Computed values

1. pristine Pt(111), surface Pt atom (bonded to 9 Pt, and to N of the adsorbate; 0.2 Å above the adsorbate-free surface's top heavy atom; one of 2 alike) beside intact adsorbed Hf(NMe2)4, adsorbed at an areal density of 0.94/nm²: RPBE ΔSCF on r²SCAN+rVV10 geometries (remark: its lab check passed, but had no case like this) Pt 4f7/2 core-level binding energy relative to EF (calibrated against one experimental peak) 71.51 eV, ΔEB(Pt 4f7/2) relative to the substrate line 0.45 eV